First-principles data

- tetragonal HgZn2Sn3P6 in P-4m2, #115, Nb incorporated on the Sn sublattice (NbSn) (site 2 of 2), 1-in-6 replacement: DFT (PBEsol) (remark: doubtful: the moment doesn't fit the electron count, so bands are partly filled on this k-mesh) M_tot per cell 0.776 Bohr magnetons, largest single-site spin moment (m_max) 0.655 Bohr magnetons
- orthorhombic HfSnO4 in Cmmm, #65, Al incorporated on the Sn sublattice (AlSn), doped at 1 in 4, biaxially strained by +1.6% in the (100) plane (tetragonal {110}): revPBE (remark: doubtful) M_tot per cell 0.183 Bohr magnetons, largest single-site spin moment (m_max) 0.024 Bohr magnetons
- wurtzstannite Ag2ZnSnS4, Sb incorporated on the S sublattice (SbS) (site 1 of 3), 1-in-16 replacement: DFT-LDA M_tot per cell 0.998 Bohr magnetons, largest single-site spin moment (m_max) 0.475 Bohr magnetons
- monoclinic HfTi2GeO8 in P2/m, #10, F incorporated on the O sublattice (FO) (next to 1 Ge and 2 Ti), 1-in-16 replacement: DFT (PBEsol) (remark: doubtful: the moment doesn't fit the electron count, so bands are partly filled on this k-mesh) M_tot per cell 0.754 Bohr magnetons, largest single-site spin moment (m_max) 0.266 Bohr magnetons